B3LYP-D4/C-PCM predicts that the intermediate in the aqueous cleavage of the Sn-O bond of Sn(CH3)2(OH)-OSn(OH)2CH3 (a cluster model of a tin-oxo resist) by F⁻ (3 further explicit waters, etchant at 1 mol/L, a path on which the metal first binds the new group; at this point: with the bond whole and a new group other than water on the metal) has a Sn-O distance (bond to the leaving group) of 2.280 Å, a Sn-F distance (new bond) of 2.112 Å and an angle between the new bond and the bond to the leaving group of 172 degrees.
r2SCAN+rVV10 predicts that Ca-doped wurtzite ZnS with Ca on 25% of cation sites (zero stress, single Zn36Ca12S48 SQS, lowest-energy unconstrained switching path found, 48 f.u. reversed) (remark: not checked against measurements) has a switching barrier of 60.0 meV per formula unit.
RPBE//rev-vdW-DF2 predicts that Al(CH3)3* → Al(CH3)2* + CH3* on CH2CHCH2-precovered (3.0 nm⁻²) Al/Rh-terminated RhAl(110) (supercell area of 1.01 nm²) (remark: the barrier may be too high, as the path starts above the reactants' lowest state; the saddle has no imaginary mode on a rigid slab; the layer rearranges into a higher form than its reference, and a lower one may exist) has a reverse activation barrier from the separately adsorbed products of 1.54 eV and an energy of the transition state relative to the gas-phase reactant of 1.28 eV.
DFT (PBEsol) predicts that the band of the skeletal bend at N bonded to two C, Ru and Ti (the lower in wavenumber of 2 such; one mode per cell) at the reacting site after the step Ti(NMe2)4 → Ti(NMe2)3* + NMe2* on Ru(0001), with a quarter layer of O in hcp hollows (2×2) (1.0 nm² surface cell) (remark: not checked against measurements; the product may have lower forms) has an infrared intensity (per cell, field normal to the surface) of 1.8 km/mol.
rev-vdW-DF2 predicts that the reaction Ir(MeCp)(chd)* → Ir(chd)* + (MeCp)* on Ir(111) precovered with 5.6 CO per nm² (1.61 nm² cell, chd: 1,3-cyclohexadiene) (remark: this method missed its lab check on clean surfaces' barriers; includes a transfer of charge that depends on the cell, and is probably overstated; DFT didn't follow the whole path) has an activation barrier from the adsorbed reactant of 0.81 eV.
r2SCAN on HSE06 geometries gives substitutional chlorine on the carbon site neighboring substitutional aluminum on the silicon site in 4H-silicon carbide in P6_3mc (4H polytype, charge +1, spin 1/2, on the hexagonal site of C and the hexagonal site of Si, about Cs symmetry, nucleus: Si with 3 C at 1.83 Å, 1 Cl at 2.48 Å and 3 Si at 2.62 to 2.64 Å, with the most spin) (remark: the isotropic part lacks core polarization) an isotropic ²⁹Si hyperfine coupling a of -129 MHz and an axial ²⁹Si hyperfine coupling b (A∥ = a + 2b) of -43.7 MHz.
ωB97X-D3(BJ) predicts that the pre-reaction complex of the gas-phase ligand exchange CrO2Cl2 + AlI3 → CrO2ClI + AlClI2 (in the singlet electronic state) has an entropy at 298 K and 1 bar relative to the separated reactants of -164.3 J/(mol K), a O-Al distance (additional bond between the two reactants) of 1.96 Å, a O-Al Mayer bond order (additional bond between the two reactants) of 0.48 and a total Hirshfeld charge on the first reactant's atoms of 0.20 e.
hybrid DFT (HSE06) predicts that the N_Si point defect near the HfO2/Si(001) interface (d = 2.1 Å into Si, interface 1: upper Si(001)/HfO2) (remark: one site in one model; includes a wider rearrangement of the stack; its depth differs with its charge; this method missed its lab check) has a transition level above valence band of Si (+1/0) of 0.30 eV.
r2SCAN+rVV10 with HSE06 band edges gives the potassium interstitial in Mg3CdTe4 in P-43m (ordered compound, μi set to the pure elements) (remark: a lower state may be missing; not checked against measurements) a formation energy with Fermi level in mid gap of -0.24 eV and a most stable charge with Fermi level in mid gap of 1 e.
PBEsol on r2SCAN+rVV10 geometries gives perovskite (KTaO3)_8 containing 2 substitutional Nb at Ta positions (Cm structure, one quasi-random supercell, no external stress, pseudo-cubic axes a, b, c from shortest to longest) (remark: this method missed its lab check) an optical permittivity along a of 5.60, an optical permittivity along b of 5.60 and an optical permittivity along c of 5.49.
r2SCAN+rVV10 + harmonic transition-state theory on rescaled r2SCAN geometries and vibrations gives interstitial helium (He_i) diffusion in TiAlN2 in I4_1/amd (parallel to [001], where diffusion is fastest) (remark: not checked against measurements; most of the impurity would be trapped at vacancies, so a measured diffusivity would be lower) a log10 of the diffusivity in m²/s (100 °C) of -10.0, a log10 of the diffusivity in m²/s (400 °C) of -8.5, a log10 of the diffusivity in m²/s (800 °C) of -7.8, an activation energy of diffusion (Arrhenius slope at 400 °C) of 0.25 eV and a log10 of the diffusion prefactor D0 in m²/s (400 °C) of -6.7.
DFT (PBEsol) gives the band of the Hf-O stretch of OH bonded to Hf (2 modes per cell) on HfO2 (amorphous, surface OH: 6.7 nm⁻²) (1.2 nm² surface cell) (remark: such values missed their lab check in r2SCAN+rVV10; one small patch, and a learned potential made the glass) a harmonic wavenumber (intensity-weighted mean) of 553 cm-1.
DFT (r2SCAN) predicts that substitutional carbon on the oxygen site neighboring substitutional arsenic on the silicon site in alpha-quartz silica in P3_221 (spin magnetic moments of 2 and 1 μB in charge states +3 and +2, respectively, metastable in charge state +2) (remark: it has rearranged away from the named sites; one charge is never the lowest (negative U); the same atoms are lower as another defect; the spin is unsure; the pair isn't bound at some charges; an unsure charge correction; such energies were too low in their lab check) has a vertical emission energy if radiative (electron capture at charge +3) of 5.04 eV and a vertical photoionization energy (hole release from charge +3) of 1.57 eV.
DFT (PBEsol) predicts that the band of the symmetric Si-Cl stretch of Cl bonded to Si (mixed with the motion of the slab's own bonds; Si-Si stretch of Si bonded to three Cl and Si; the lower in wavenumber of 2 such; one mode per cell) at the reacting site after the step SiCl4(g) → SiCl3* + Cl* (at two bonded surface atoms (bare Si and bare Si)) on otherwise H-terminated Si(110) (1.3 nm² surface cell) (remark: not checked against measurements; the product may have lower forms; less sure, as it couples to atoms that were held; rough, from few k-points) has an infrared intensity (per cell, summed over both in-plane directions) of 7.0 km/mol.
r2SCAN+rVV10 with HSE06 band edges predicts that substitutional beryllium on the gallium site in gallium antimonide (atoms exchanged with reservoirs of the pure elements) (remark: an unsure finite-size correction; not checked against measurements) has a formation energy with Fermi level in mid gap of 0.38 eV and a most stable charge with Fermi level in mid gap of -1 e.
PBEsol + dilute-defect thermodynamics with r2SCAN vibrations predicts that interstitial Si in Zr2Si in I4/mcm (in an open site, not as a dumbbell, lowest such form found) (remark: not checked against measurements) has a log10 of the equilibrium concentration per lattice site at 400 °C (stoichiometric crystal) of -27.5, a log10 of the equilibrium concentration per lattice site at 400 °C (0.2 at.% excess Si) of -17.6 and a log10 of the equilibrium concentration per lattice site at 400 °C (0.2 at.% excess Zr) of -39.2.
LDA on r2SCAN+rVV10 geometries gives a NiAl(110)/FE-ZrO2(001) (Pca2_1)/NiAl(110) junction at zero bias (short circuit) (8 cation layers thick, CsCl-type NiAl strained to match the film, abrupt interfaces, single domain, polarization referenced to cubic fluorite) (remark: the same calculation in HSE06 missed its lab check; the electrode is strained by up to 7.8%; an electrode reconstructed) an electron barrier (interface that the polarization points toward) of 0.94 eV.
ωB97M-V/C-PCM//B3LYP-D4 with no outer waters predicts that the aqueous equilibrium [Ce(H2O)8]³⁺ + C7H5O2⁻ ⇌ [Ce(C7H5O2)(H2O)7]²⁺ + H2O (ligand, in any protonation state: benzoate) (remark: the same calculation in ωB97M-V/SMD missed its lab check) has a log10 of the binding constant at 25 °C of 15.2.
DFT (LDA) gives polar Pca2₁ HfO2 containing Mg on 6.25% of cation sites together with compensating O-site vacancies on 3.12% of O sites (epitaxially strained to the (111) plane of the polar phase at -2% biaxial strain, in its own lowest-energy orientation, single Hf30Mg2O62 SQS) (remark: not checked against measurements) a shortest edge of the pseudocubic cell of 4.954 Å, a middle edge of the pseudocubic cell of 4.975 Å and a longest edge of the pseudocubic cell of 5.125 Å.
ωB97M-V/SMD//B3LYP-D4 predicts that acid hydrolysis of the Si–O bond in SiF3-OGa(OH)2(H2O) (gallium silicate cluster model) with H3O⁺ in aqueous solution (plus 3 explicit H2O, etchant conc. 1 M, proceeding associatively) (remark: this method missed its lab check; in ωB97M-V/SMD it lies below a neighboring minimum, so is no barrier from that side; includes the metal's uptake of water; the metal may hold too few waters; forms with a further bridge, which can be much lower, were left out) has a Gibbs energy of the second transition state relative to the separated reactants (H transfer, 25 °C) of 0.6 kJ/mol.
RPBE on r2SCAN geometries predicts that Ta-site Au in amorphous Ta50N32O18 (site average) (remark: not checked against measurements; a learned potential made the glass; only 1 site gave a value; sites were chosen for an easy hop of the host's atom) has a binding energy to a neighbouring Ta vacancy (positive if they attract) of -0.63 eV.
HISS predicts that substitutional aluminum on the scandium site in cubic scandium oxide in Ia-3 (Sc site in a shell of 6 O, mean radius 2.12 Å, charge states 0 and -1 with net moments of 0 μB and 1 μB respectively) (remark: this method missed its lab check) has a transition level above valence band (0/-1) of 6.36 eV and a transition level below conduction band (0/-1) of 0.29 eV.
r2SCAN+rVV10 predicts that S-doped anatase TiO2 (1 S replacing O per 16 f.u.) (sp. gr. P1, zero external stress) (remark: not checked against measurements; functionals give different space groups) has a mean bond length of Ti of 1.950 Å, a shortest bond of Ti of 1.837 Å, an effective coordination number of Ti of 5.8, a largest displacement of Ti from its ideal site of 0.20 Å, a largest displacement of O from its ideal site of 0.36 Å and a largest displacement of S from its ideal site of 0.77 Å.
HISS gives an O vacancy with added S near the interface of amorphous Al2O3 on amorphous InGaZnO4 (2.4 Å into the amorphous InGaZnO4 from interface 1) (remark: one site in one model; a nearby site is lower; a lower state of another sort isn't counted; a lower structure may be missing; the passivant doesn't stay bonded at the defect; includes a wider rearrangement of the stack; an unsure charge correction; not checked against measurements) a passivation reaction energy (negative if exothermic) exchanging atoms with orthorhombic S8 (Fermi level at mid-gap of amorphous InGaZnO4) of -3.43 eV and a passivation reaction energy (negative if exothermic) from H2S, releasing H2 (Fermi level at mid-gap of amorphous InGaZnO4) of -2.94 eV.
r2SCAN on HSE06 geometries gives Ca on Ga's site next to Mg on Ga's site in wurtzite GaN in P63mc (charge 0, spin 1, about C1 symmetry, nucleus: Mg with 4 N at 2.00 to 2.09 Å, part of the defect, 2.09 Å from the atom with the most spin) a quadrupole coupling eQVzz/h of ²⁵Mg of 10.7 MHz and a net spin on the atom (in its Voronoi cell) of 0.000 electrons.
G0W0@ωB97X-D3(BJ)//ωB97X-D3(BJ) predicts that gaseous V(SiH3)3 (name: tris(silyl)vanadium) (remark: not checked against measurements) has a binding energy of occupied level 7 (counted from the highest, with levels of like energy grouped) of 11.1 eV, a binding energy of occupied level 8 (counted from the highest, with levels of like energy grouped) of 11.1 eV, a binding energy of occupied level 9 (counted from the highest, with levels of like energy grouped) of 11.2 eV, a binding energy of occupied level 10 (counted from the highest, with levels of like energy grouped) of 11.3 eV, a binding energy of occupied level 11 (counted from the highest, with levels of like energy grouped) of 12.7 eV and a binding energy of occupied level 12 (counted from the highest, with levels of like energy grouped) of 12.8 eV.
r2SCAN+rVV10 gives a parallel bilayer of CdI2-type PbBr2 with its upper layer shifted 5/6 of the cell's long diagonal from AbC CaB stacking (upper-case anion and lower-case cation sites, lettered from below, AbC AbC located at 1/3) (remark: not checked against measurements) an energy relative to AbC AbC stacking of 51.38 meV per unit cell and an interlayer spacing between the facing atomic planes of 3.537 Å.
r2SCAN+rVV10 predicts that a loss peak (mostly the scissor of NH2 bonded to Si) in the infrared difference spectrum (after less before, reacting groups only, field normal to the surface, 20 cm-1 line width) of the step N-H* + B2H6 → N-B2H5* + H2 on β-Si3N4(0001) surface terminated with 6.0 NH2 and 6.0 NH per nm² (1.5 nm² surface cell) (remark: not checked against measurements; the product may have lower forms) has an infrared intensity lost (per cell, as that of one line of the same height) of 30 km/mol.
hybrid DFT (HSE06) predicts that an O vacancy near the interface of monoclinic HfO2(001) on amorphous SiO2 (0.7 Å into the monoclinic HfO2 from interface 1) (remark: one site in one model; the defect moves or rebonds away from this site; its rebonding leaves an atom further out short of a bond; this method missed its lab check) has a transition level above valence band of monoclinic HfO2 (+2/0) of 4.59 eV, a transition level above valence band of monoclinic HfO2 (0/-1) of 5.03 eV and a transition level above valence band of monoclinic HfO2 (-1/-2) of 5.20 eV.
DFT (r2SCAN) predicts that Mn substitution for Al at the coincidence-lattice interface between RhAl(110) and O-terminated α-quartz SiO2(0001) (1.25 nm² of interface per solute atom, surface cell ratio 10:6, relative rotation 0°, residual SiO2 strain 0.9% / -1.1%) (remark: not checked against measurements; an idealized interface, with no sites tried inside the SiO2; the partner has distorted) has a segregation energy from a substitutional site in bulk RhAl (negative if bound) (most stable site) of 0.38 eV.
r2SCAN+rVV10 with PBEsol's Born charges and ε∞ gives perovskite (BaTiO3)_8 containing 1 substitutional Cd at Ba positions (stress-free, space group Cm, pseudocubic axes a ≤ b ≤ c, single domain at 0 K and fixed strain) (remark: this method missed its lab check; functionals give different space groups; seems to include a switch that may be irreversible; the cell is polar, so this may be a frozen ferroelectric's response) a permittivity between fields of ±1 MV/cm (along a) of 213, a polarization induced by 1 MV/cm (along a, in the stiffer sense) of 10.03 μC/cm², an energy density stored at 1 MV/cm (along a, in the stiffer sense) of 4.17 J/cm³, a polarization induced by 1 MV/cm (along a, in the softer sense) of 27.47 μC/cm² and an energy density stored at 1 MV/cm (along a, in the softer sense) of 6.47 J/cm³.
DFT (r2SCAN) gives Li on La's site in hexagonal La2O3 in P-3m1 (remark: this charge state isn't settled) a distance from the Li atom to its nearest neighbour, O (charge +1) of 1.98 Å and a displacement of the Li atom from the lattice site (charge +1) of 0.68 Å.